{"formula": "AsIn5NP3 (010)", "sg": "#8", "case": "thickness t = 6.1 Å", "xc": "r²SCAN+D3(BJ)", "conduction band minimum below the vacuum level [eV]": 4.21}
{"formula": "Al4As3Sb", "sg": "#8", "case": "Cd on the Al site (site 3 of 6), 1 out of 24", "xc": "HSE06", "remark": "doubtful: it includes the strain energy of another functional's geometry", "substitutional energy [eV]": 1.45}